Simulation summary

GaAlP2 (space group P3m1) by PBEsol on HSE06 bands+SOC -> electron mobility at 300 K (mean over directions) 403.7 cm²/(V s), electron mobility at 300 K (in the basal plane) 392.1 cm²/(V s), electron mobility at 300 K (along c) 426.9 cm²/(V s), electron mobility at 300 K (along the stress) 426.9 cm²/(V s), electron mobility at 300 K (across the stress, on average) 392.1 cm²/(V s), hole mobility at 300 K (mean over directions) 165.0 cm²/(V s)